Crystal, System, Theory, Remark, Result
amorphous oxide with a metal composition of In:Ga:Zn = 4:1:1, "O atom (bonded to 3 In; 3.08 Å from the defect) at an O vacancy holding one H (charge -1; as H on metal; the missing O was bonded to 4 In; nearest metals Ga at 1.7 Å, In at 1.7 Å, In at 1.8 Å, In at 3.2 Å and Zn at 3.6 Å)", LAK on r2SCAN geometries, "such values missed their lab check; a learned potential made the glass; it may ionize in a larger cell; metals trap two of the electrons, and in HSE06 such forms are almost never as stable as charge +1", ¹⁷O quadrupole coupling C_Q (eQV_zz/h) 3.93 MHz
face-centered cubic elemental barium, -, RPBE, the lattice has imaginary phonons at 295 K in one or more functionals, cell length a 6.532 angstrom